{"formula": "interstitial O2 molecule in InGaZnO4 (amorphous)", "xc": "HSE06", "remark": "a learned potential made the glass; not checked against measurements, and a related check on crystals missed", "site-to-site standard deviation of the 0/-2 thermodynamic transition level (sites beside voids) [eV]": 0.18, "site-to-site standard deviation of the 0/-1 thermodynamic transition level (sites beside voids) [eV]": 0.39, "site-to-site standard deviation of the -1/-2 thermodynamic transition level (sites beside voids) [eV]": 0.20}
{"formula": "(O2)_i in amorphous In–Ga–Zn–O (In:Ga:Zn = 2:1:1)", "xc": "HISS", "remark": "a learned potential made the glass; not checked against measurements, and a related check on crystals missed", "site-to-site standard deviation of the 0/-2 thermodynamic transition level (sites beside voids) [eV]": 0.33, "site-to-site standard deviation of the 0/-1 thermodynamic transition level (sites beside voids) [eV]": 0.36, "site-to-site standard deviation of the -1/-2 thermodynamic transition level (sites beside voids) [eV]": 0.44}